DFT results

Crystal, Space group, Case, Theory, Remark, Result
cubic AsGa, -, "Ti dopant on a Ga site, defect charge -1, spin magnetic moment 2 μB", r²SCAN, -, displacement of Ti from the lattice site 0.00 Å
rs-GaN with 16.7 cation% Li and 16.7 cation% Nb, -, "zero stress, one Ga32Li8Nb8N48 special quasirandom structure (SQS)", r²SCAN, not checked against measurements, lattice constant a 4.283 Å
bare Ag(111) surface, -, "ordered monolayer of the alkyne C6H10 (R-C≡CH → RCC* + ½ H2, R = butyl), 5.56 × 10¹⁴ molecules/cm², 2 per cell", rev-vdW-DF2, this kind of calculation missed its lab check; such changes were mostly too negative, change in work function on coating -1.76 eV
bare β-Ga2O3(010), -, "C atom (in C4F5; bonded to F and C, and to O of the surface) of reacted hexafluorobutadiene (split into F (on Ga) and C4F5 (on Ga and O)), coverage 0.73 per nm²", PBEsol ΔSCF on r2SCAN+rVV10 geometries, "its lab check passed, but had no case like this; the surface is metastable, as it has a lower form; other products may be lower; less sure, as electrons probably drifted into a level that the hole pulls down", "core-level C 1s binding energy (from the vacuum level of the adsorbate-free surface, calibrated to one measured line) 295.10 eV"
AbC AcB-stacked antiparallel bilayer CaBr2 of CdI2 type, -, "site order: bottom to top, uppercase = anion", LDA, not checked against measurements, valence band maximum relative to the vacuum above -7.564 eV; conduction band minimum relative to the vacuum above -3.115 eV
monoclinic HfO2, P21/c, "S on O's site next to a vacancy of O, on the O site with 3 Hf neighbours at a mean 2.08 Å and the O site with 3 Hf neighbours at a mean 2.08 Å, net spin 1 μB at charge -1 and 0 μB at charge -2", DD-r2SCAN, it has rearranged away from the named sites; one charge is never the lowest (negative U), transition level above valence band (-1/-2) 5.92 eV; transition level below conduction band (-1/-2) 0.66 eV
"N/θ-CuAl2(101) (Al/Cu-terminated), atomic adlayer", -, slab area 1.41 × 10⁻¹⁴ cm² per cell, RPBE//rev-vdW-DF2, not checked against measurements; the surface itself rearranges; lies above a mixture of thinner and denser layers in rev-vdW-DF2, "mean formation energy per adsorbate (8.5 per nm², against N2(g)) -0.52 eV"
polar Pca2₁ phase of HfO2 with 9.38 cat.% Al and 9.38 cat.% V, -, "zero stress, one Hf26Al3V3O64 special quasirandom structure (SQS)", r2SCAN+rVV10, not checked against measurements, lattice constant a 5.264 Å; lattice constant b 4.954 Å; lattice constant c 5.010 Å
interstitial P in amorphous TaB2, -, "seeded in the largest open-volume sites and relaxed, site-averaged", RPBE on r2SCAN geometries, not checked against measurements; a learned potential made the glass, solution energy (against bulk P) 1.17 eV
aqueous [Au(C2HO4)(H2O)3]²⁺, -, "square planar, singlet, ligand bound by 1 carboxyl O, protonated at carboxyl O; ligand, in any protonation state: oxalate", ωB97M-V/SMD//B3LYP-D4 with 12 explicit outer waters, a species may have a lower form, total intrinsic atomic orbital charge on the outer waters 0.93 e
dissociation of adsorbed H2 into 2 adsorbed H on Rh(211) precovered with 2.2 hexafluoroacetylacetonate per nm², -, "1.78 nm² cell, hfac: hexafluoroacetylacetonate", r2SCAN+rVV10//rev-vdW-DF2, the same calculation in rev-vdW-DF2 missed its lab check on clean surfaces' barriers; the search may have missed a lower arrangement of the layer; any barrier to entering the layer is left out; the slab's lower magnetic state isn't used, energy of the transition state relative to the gas-phase reactant -0.49 eV
Cu3Al, Pmmn, "C at a vacancy of Cu near Cu on Al's site, with the a axis shorter than b", r2SCAN + defect scattering theory, not checked against measurements; another form has nearly the same energy, residual resistivity in the dilute limit (averaged over directions) 13.1 μΩ cm per at.%; residual resistivity in the dilute limit (along a) 10.3 μΩ cm per at.%; residual resistivity in the dilute limit (along b) 14.8 μΩ cm per at.%; residual resistivity in the dilute limit (along c) 14.3 μΩ cm per at.%
hydroxylated (001) surface of anatase TiO2 with 4.7 terminal OH groups per nm², -, "O atom (in F2HOTi; bonded to H and Ti, and to Ti of the surface; donating an H bond to O) of the adsorbed product of the step O-TiF3* + H2O → O-TiF2(OH)* + HF (earlier: TiF4 binds at O-H and loses F as HF), surface coverage 0.78 nm⁻²", PBEsol ΔSCF on r2SCAN+rVV10 geometries, not checked against measurements; the real surface's full reconstruction is left out; the product may have lower forms, core-level O 1s binding-energy shift (relative to O bonded to 2 H in gaseous H2O) -3.20 eV
"N_3≡As configuration, As substituting for the dangling-bond Si, near the interface of Si3N4 on the polar Al0.25Ga0.75N faces", -, "amorphous Si3N4 on Al0.25Ga0.75N(000-1) (N face), interface no. 2, 5.1 Å from the interface into the Si3N4", HISS, one site in one model; not checked against measurements, passivation reaction energy (negative if exothermic) exchanging atoms with grey As and Si (Fermi level at mid-gap of Al0.25Ga0.75N) 1.00 eV
reaction of PO(OH)2-OPO(OH)2 (phosphosilicate glass model cluster) with H3PO4 in water to break the P–O bond, -, "with 3 extra explicit water molecules and 1 M etchant, via an associative route", ωB97M-V/C-PCM//B3LYP-D4, this method missed its lab check, "Gibbs energy barrier at 25 °C (largest rise from the reactants or any minimum reached first) 101.9 kJ/mol; log10 of the Eyring rate per bond in s⁻¹ (25 °C, 1 mol/L of etchant) -5.1"
near-interfacial F_i defect in an a-Al2O3/a-InGaZn4O7 stack, -, "d = 0.1 Å from interface 1 into a-Al2O3, first shell: 1 Al / 1 Zn (charge +1), 2 Al (charge -1)", HSE06, one site in one model; shallow levels aren't counted; includes a wider rearrangement of the stack; the defect moves or rebonds away from this site, stable charge with the Fermi level at the VBM of amorphous InGaZn4O7 1 e; stable charge with the Fermi level at the CBM of amorphous InGaZn4O7 -1 e
"GaN(10-10), with one OH on each top Ga and one H on each top N", -, "band of the torsion of OH bonded to Ga (5 modes per cell), 1.0 nm² cell", r2SCAN+rVV10, -, harmonic wavenumber (intensity-weighted mean) 497 cm-1; harmonic wavenumber with D in place of H 364 cm-1
Pt, No. 225, "I trapped at a vacancy, iodine with 12 Pt in its first coordination shell", r²SCAN, "run without spin, though r2SCAN would give the crystal moments", Bader charge of I 0.63 e; Bader volume of I 16.6 Å³
α-Al2O3, No. 167, "Se dopant on an O site, charge +1, spin 1/2, about C2 symmetry, nucleus: Al with 6 O at 1.85 to 2.04 Å, 4.74 Å from the atom with the most spin, mean of 2 alike", r2SCAN on HSE06 geometries, this charge is never the stable one; the isotropic part lacks core polarization, isotropic ²⁷Al hyperfine coupling a 5.92 MHz; axial ²⁷Al hyperfine coupling b (A∥ = a + 2b) 1.27 MHz
monoclinic O2Zr, No. 14, "Cd dopant on a Zr site, total magnetization (μB): 2 for q = +2, 1 for q = +1", r2SCAN + one-dimensional multiphonon theory with HSE06 coupling, "the same atoms are lower as another defect; one charge would lose its carrier to a band; depends on the cell's size; the host also self-traps holes; such values missed their lab check badly, and real capture can be far faster", direct multiphonon capture cross-section at 300 K (hole capture at charge +1) 4.5e-21 cm²
amorphous GeSe2, -, "reaction Ge-Se + HBr → Ge-Br + H-Se of one molecule with one Ge-Se bond, mean over 3 typical bonds", rev-vdW-DF2 on r2SCAN+rVV10 geometries, "barely checked against measurements; a learned potential made the glass; probably about 0.2 eV too low, to judge by coupled cluster on molecules; at some sites the attacked bond doesn't fully break; at some sites a higher saddle may lie on the way", transition-state energy (relative to the free gas and the empty glass) 0.81 eV; activation barrier (from the molecule's lowest state beside the bond) 0.82 eV
Zr-Al compound ZrAl, No. 63, "antisite disorder, long-range atomic order 0.00, ordered limit 1, random limit 0", r2SCAN on PBEsol geometries, "the lattice partly rebuilt itself on relaxing; a cell changed shape, which a film might not allow", density of states at the Fermi level 0.67 states/(eV atom); energy above the perfect crystal 0.223 eV/atom
"BBr3 + AlI3 → BBr2I + AlBrI2 TS (ligand exchange, gas phase)", -, step 2 of the 2-step singlet mechanism, ωB97X-D3(BJ), -, B-Br distance (bond that the reaction breaks) 2.71 Å; B-Br Mayer bond order (bond that the reaction breaks) 0.28; Al-I distance (bond that the reaction breaks) 2.69 Å; Al-I Mayer bond order (bond that the reaction breaks) 0.60; B-I distance (bond that the reaction forms) 2.20 Å; B-I Mayer bond order (bond that the reaction forms) 1.00
the reaction Ru(acac)2(CO)2(g) + AlH(CH3)2(g) → RuAl(s) + 2 CHCCCH(g) + 6 CO(g) + 17/2 H2(g), -, acac: acetylacetonate, rev-vdW-DF2, "this method missed its lab check, putting depositions too far uphill", electronic reaction energy 16.76 eV; reaction free energy with each gas at 1 bar (200 °C) 5.08 eV; reaction free energy with each gas at 1 bar (300 °C) 3.09 eV; reaction free energy with each gas at 1 bar (400 °C) 1.09 eV